Calculated properties

## orthorhombic SrPbNd₄O₈ (Amm2), +3% biaxial strain in (010), no Poisson relaxation
PBE results
mean distance to the nearest neighbour: 2.374 Å
shortest distance from Pb to its first shell of neighbours: 2.358 Å
longest distance from Pb to its first shell of neighbours: 2.358 Å

## SnSe2, sheet
HSEsol results
ionization potential: 6.5 eV